{"compound": "amorphous InGaZnO4 (cooled at 270 K/ps)", "system": "Zn atom (bonded to 4 O; 3.67 Å from the defect) at an O vacancy holding one H (charge -1; as H on metal; the missing O was bonded to 1 In, 1 Ga and 1 Zn; nearest metals Zn at 1.5 Å, Ga at 2.0 Å, In at 2.8 Å, In at 3.2 Å and Ga at 3.3 Å)", "method": "DFT (r2SCAN)", "remark": "not checked against measurements; a learned potential made the glass; it may ionize in a larger cell; metals trap two of the electrons, and in HSE06 such forms are almost never as stable as charge +1; without the cell's charged background, about 0.2 eV higher per unit of positive charge; with the core hole its sign may differ", "initial-state Zn 1s core-level binding energy shift relative to the Zn average in the defect-free film [eV]": 0.13, "initial-state zinc 1s core-electron binding energy minus that of the same atom without the defect [eV]": 0.15}